DFT results

Q: What does r²SCAN+rVV10 give for SnS-structured monolayer GeS (with +1% biaxial strain applied, after relaxing an initially polar structure) (remark: not checked against measurements)?
A: The shortest Ge-S bond distance (Ge coordination number 5) is 2.40 Å and the longest Ge–S bond distance at the 5-coordinate Ge site is 3.54 Å.